Calculated properties

F interstitial in amorphous InGaZnO$_4$ (cooling rate 270 K/ps); DFT-HSE06 (remark: a learned potential made the glass; not checked against measurements; a lower hop is often missed; one hop doesn't show how mobile it is); σ over sites of the minimum single-hop migration barrier, F at q = -1: 0.54 eV